First-principles data

amorphous SiO2 with 4.1 OH per nm², reaction O-H* + Hf(NMe2)4 → O-Hf(NMe2)3* + HNMe2 (Hf(NMe2)4 = tetrakis(dimethylamido)hafnium) at a full inhibitor layer of (3-aminopropyl)triethoxysilane (bound by APTES + H* → SiC7H18NO2* + C2H6O; 1.4 per nm²), 1.45 nm² cell, gas at 10 Pa | transition-state theory on optB88-vdW//r2SCAN+rVV10 (remark: not checked against measurements; from a constrained structure, not a true saddle; one patch of a glass that a learned potential made; the slab has a lower form; with estimated vibrations) | log10 of the net rate per site in s⁻¹, ignoring competing reactions (150 °C): 3.2 | log10 of the net rate per site in s⁻¹, ignoring competing reactions (250 °C): 2.1 | log10 of the net rate per site in s⁻¹, ignoring competing reactions (350 °C): 1.4